Calculated properties

Ti-O bond breaking by aqueous HF/H₃O⁺ etchant in the Ti(OH)₃-OSi(OH)₃ cluster model of Ti silicate (extra explicit H2O: 3, etchant: 1 mol/L, preassociated, pathway: metal binds incoming ligand first) was studied in ωB97M-V/SMD//B3LYP-D4 (remark: this method missed its lab check; a structure keeps a stray imaginary mode; includes the metal's uptake of water; the metal may hold too few waters; forms with a further bridge, which can be much lower, were left out), where its electronic energy of the second transition state relative to the separated reactants (H transfer) equals -116.6 kJ/mol.